DFT results

[GFN1-xTB (tight binding)] anatase (titanium dioxide), sheared by +3.38% between the [001] and [100] axes: computed band gap = 1.74 eV [expt.: unstrained TiO2 (anatase, I41/amd): band gap 3.23 eV]